{"compound": "Cl adatom on Rh(111)", "system": "1.8 Cl/nm², most stable site", "method": "rev-vdW-DF2", "height of Cl above the clean surface's top atoms [Å]": 1.86, "distance from Cl to the nearest Rh [Å]": 2.43, "Bader charge of Cl [e]": -0.36}